Computed values

Calculations on IrPdSi2 [Pmc21] with optB86b-vdW yield an electronic DOS in a window of about ±0.2 eV centered on the Fermi energy of 0.214 states/eV per atom.